Compound & Space group & System & Functional & Remark & Result \\
\hline
monoclinic ordered Hf0.5Zr0.5O2 & Pc & F–H defect pair (F_O–H_i), alloy in an ordered configuration & hybrid DFT (HSE06) & - & metastable (-1/-2) CTL above the VBM 4.90 eV; metastable (-1/-2) CTL below the CBM 0.69 eV \\
C-type Sc2O3 & - & Mg–Zr defect pair (Mg_Sc–Zr_Sc) & hybrid DFT (HSE06) & - & metastable (0/-1) CTL above the VBM 5.45 eV; metastable (0/-1) CTL below the CBM 0.25 eV; metastable (-1/-2) CTL above the VBM 5.39 eV; metastable (-1/-2) CTL below the CBM 0.30 eV \\
monoclinic ZrO2 & - & Ga–F defect pair (Ga_Zr–F_i) & DFT (r2SCAN) & - & metastable (0/-1) CTL above the VBM 1.38 eV; metastable (-1/-2) CTL above the VBM 1.08 eV \\
wurtzite GaN & P63mc & Zn–Ga defect pair (Zn_Ga–Ga_i) & hybrid DFT (HSE06) & Zn_Ga–Ga_i(0) has rearranged away from the named sites & metastable (+1/0) CTL above the VBM 2.69 eV; metastable (+1/0) CTL below the CBM 0.51 eV \\
monoclinic HfO2 & P21/c & Ca–Li defect pair (Ca_Hf–Li_i) & hybrid DFT (HSE06) & the host may rearrange around Ca_Hf–Li_i(+1) & metastable (+1/0) CTL above the VBM 1.18 eV; metastable (+1/0) CTL below the CBM 4.50 eV \\
α-Al2O3 & - & Ca–N defect pair (Ca_Al–N_O) & hybrid DFT (HSE06) & the host may rearrange around Ca_Al–N_O(+2) & metastable (+3/+2) CTL above the VBM 0.22 eV; metastable (+3/+2) CTL below the CBM 7.89 eV; metastable (+2/+1) CTL above the VBM 2.53 eV; metastable (+2/+1) CTL below the CBM 5.57 eV \\
wurtzite AlN & P63mc & Ca–Li defect pair (Ca_Al–Li_Al) & hybrid DFT (HSE06) & - & metastable (0/-1) CTL above the VBM 1.69 eV; metastable (0/-1) CTL below the CBM 3.91 eV; metastable (-1/-2) CTL above the VBM 1.63 eV; metastable (-1/-2) CTL below the CBM 3.96 eV \\
4H-SiC & - & Cl–N defect pair (Cl_C–N_i) & hybrid DFT (HSE06) & - & metastable (+1/0) CTL above the VBM 1.19 eV; metastable (+1/0) CTL below the CBM 1.96 eV \\
alpha-quartz SiO2 & P3221 & vacancy of O next to a vacancy of Si & PBE0 & - & metastable (+1/0) CTL above the VBM 1.61 eV \\
β-Si3N4 & - & P–H defect pair (P_Si–H_i) & DFT (r2SCAN) & some electrons of P_Si–H_i(-4) may be the host's own; P_Si–H_i(-4) may not be converged & metastable (-3/-4) CTL above the VBM 4.27 eV \\
romarchite (SnO) & - & In–vacancy defect pair (In_Sn–V_O) & hybrid DFT (HSE06) & - & metastable (+1/0) CTL above the VBM 0.57 eV; metastable (+1/0) CTL below the CBM 0.04 eV; metastable (0/-1) CTL above the VBM 0.48 eV; metastable (0/-1) CTL below the CBM 0.13 eV \\
hexagonal La2O3 & - & Ge–N defect pair (Ge_La–N_O) & hybrid DFT (HSE06) & some electrons of Ge_La–N_O(-4) may be the host's own & metastable (-3/-4) CTL above the VBM 4.40 eV; metastable (-3/-4) CTL below the CBM 0.91 eV \\
monoclinic InGaZnO4 & P2/m & Zn–vacancy defect pair (Zn_Ga–V_O), alloy in an ordered configuration & DFT (r2SCAN) & - & metastable (0/-1) CTL above the VBM 1.86 eV \\
zinc-blende InP & F-43m & P vacancy & DFT (r2SCAN) & - & metastable (+3/+2) CTL above the VBM 0.11 eV; metastable (+2/+1) CTL above the VBM -0.20 eV; metastable (+1/0) CTL above the VBM 0.86 eV; metastable (0/-1) CTL above the VBM 0.69 eV \\
bixbyite Y2O3 & - & H–H defect pair (H_i–H_i) & hybrid DFT (HSE06) & - & metastable (-1/-2) CTL above the VBM 2.11 eV; metastable (-1/-2) CTL below the CBM 3.55 eV \\
beta-Ga2O3 & C2/m & N–H defect pair (N_O–H_i) & DFT (r2SCAN) & - & metastable (+4/+3) CTL above the VBM -0.44 eV; metastable (+2/+1) CTL above the VBM 0.29 eV; metastable (+1/0) CTL above the VBM 0.20 eV \\